Computed values

ZrPt<sub>3</sub>Si<sub>2</sub> (space group C2/m, monoclinic) was studied in r2SCAN, where its ħω_p equals 1.84 eV, its Fermi velocity v<sub>F</sub> (rms) equals 2.80 ×10⁵ m/s, its product of resistivity and mean free path equals 43.3 ×10⁻¹⁶ Ω m², its minimum unscreened plasma frequency equals 1.45 eV, its maximum Drude plasma frequency equals 2.31 eV and its resistivity–mean free path product along the best axis equals 27.9 ×10⁻¹⁶ Ω m².
Within r2SCAN, RhIr (space group P4/mmm, tetragonal) is found to have a ħω_p of 9.92 eV, a Fermi velocity v<sub>F</sub> (rms) of 7.10 ×10⁵ m/s, a product of resistivity and mean free path of 3.70 ×10⁻¹⁶ Ω m², a minimum unscreened plasma frequency of 9.67 eV, a maximum Drude plasma frequency of 10.04 eV and a resistivity–mean free path product along the best axis of 3.60 ×10⁻¹⁶ Ω m².
V<sub>3</sub>Fe<sub>2</sub>Ga<sub>2</sub> (space group R-3m, rhombohedral) was studied in r2SCAN, where its ħω_p equals 2.07 eV, its Fermi velocity v<sub>F</sub> (rms) equals 1.96 ×10⁵ m/s, its product of resistivity and mean free path equals 23.6 ×10⁻¹⁶ Ω m², its minimum unscreened plasma frequency equals 1.13 eV, its maximum Drude plasma frequency equals 2.40 eV and its resistivity–mean free path product along the best axis equals 17.7 ×10⁻¹⁶ Ω m².
FeIrPd (space group P4/nmm, tetragonal) was studied in r2SCAN, where its ħω_p equals 3.63 eV, its Fermi velocity v<sub>F</sub> (rms) equals 2.99 ×10⁵ m/s, its product of resistivity and mean free path equals 12.5 ×10⁻¹⁶ Ω m², its minimum unscreened plasma frequency equals 2.44 eV, its maximum Drude plasma frequency equals 4.10 eV and its resistivity–mean free path product along the best axis equals 10.4 ×10⁻¹⁶ Ω m².
Within r2SCAN, HfPdZn11 (space group C2/m) is found to have a ħω_p of 5.10 eV, a Fermi velocity v<sub>F</sub> (rms) of 7.74 ×10⁵ m/s, a product of resistivity and mean free path of 15.4 ×10⁻¹⁶ Ω m², a minimum unscreened plasma frequency of 4.56 eV, a maximum Drude plasma frequency of 5.96 eV and a resistivity–mean free path product along the best axis of 12.0 ×10⁻¹⁶ Ω m².
FeRu4ZnGa2 (space group P4/mmm) was studied in r2SCAN, where its ħω_p equals 4.13 eV, its Fermi velocity v<sub>F</sub> (rms) equals 3.16 ×10⁵ m/s, its product of resistivity and mean free path equals 10.3 ×10⁻¹⁶ Ω m², its minimum unscreened plasma frequency equals 3.76 eV, its maximum Drude plasma frequency equals 4.31 eV and its resistivity–mean free path product along the best axis equals 9.82 ×10⁻¹⁶ Ω m².
Hf<sub>4</sub>CuIn (space group P4/mmm, tetragonal) was studied in r2SCAN, where its ħω_p equals 3.50 eV, its Fermi velocity v<sub>F</sub> (rms) equals 3.86 ×10⁵ m/s, its product of resistivity and mean free path equals 17.6 ×10⁻¹⁶ Ω m², its minimum unscreened plasma frequency equals 2.68 eV, its maximum Drude plasma frequency equals 3.85 eV and its resistivity–mean free path product along the best axis equals 14.8 ×10⁻¹⁶ Ω m².
Pd<sub>9</sub>Te<sub>4</sub> (space group P2<sub>1</sub>/c, monoclinic) was studied in r2SCAN, where its ħω_p equals 1.56 eV, its Fermi velocity v<sub>F</sub> (rms) equals 2.16 ×10⁵ m/s, its product of resistivity and mean free path equals 48.0 ×10⁻¹⁶ Ω m², its minimum unscreened plasma frequency equals 1.39 eV, its maximum Drude plasma frequency equals 1.78 eV and its resistivity–mean free path product along the best axis equals 39.6 ×10⁻¹⁶ Ω m².
Within r2SCAN, Zr3Cu2 (space group I4/mmm) is found to have a ħω_p of 4.08 eV, a Fermi velocity v<sub>F</sub> (rms) of 4.05 ×10⁵ m/s, a product of resistivity and mean free path of 12.7 ×10⁻¹⁶ Ω m², a minimum unscreened plasma frequency of 2.79 eV, a maximum Drude plasma frequency of 4.59 eV and a resistivity–mean free path product along the best axis of 9.99 ×10⁻¹⁶ Ω m².
Within r2SCAN, Sc<sub>6</sub>GeS<sub>5</sub> (space group C2/m, monoclinic) is found to have a ħω_p of 4.81 eV, a Fermi velocity v<sub>F</sub> (rms) of 5.98 ×10⁵ m/s, a product of resistivity and mean free path of 13.5 ×10⁻¹⁶ Ω m², a minimum unscreened plasma frequency of 4.66 eV, a maximum Drude plasma frequency of 5.01 eV and a resistivity–mean free path product along the best axis of 12.6 ×10⁻¹⁶ Ω m².
Mn2Rh2O7 (space group Fd-3m) was studied in r²SCAN+U, where its ħω_p equals 1.90 eV, its Fermi velocity v<sub>F</sub> (rms) equals 1.69 ×10⁵ m/s, its product of resistivity and mean free path equals 26.2 ×10⁻¹⁶ Ω m² and its spin polarization of the current equals 100 %.
CuAu<sub>2</sub>InTe<sub>4</sub> (space group I-42m, tetragonal) was studied in r²SCAN+rVV10, where its ħω_p equals 3.54 eV, its Fermi velocity v<sub>F</sub> (rms) equals 5.02 ×10⁵ m/s, its product of resistivity and mean free path equals 21.5 ×10⁻¹⁶ Ω m², its minimum unscreened plasma frequency equals 3.35 eV, its maximum Drude plasma frequency equals 3.64 eV and its resistivity–mean free path product along the best axis equals 20.1 ×10⁻¹⁶ Ω m².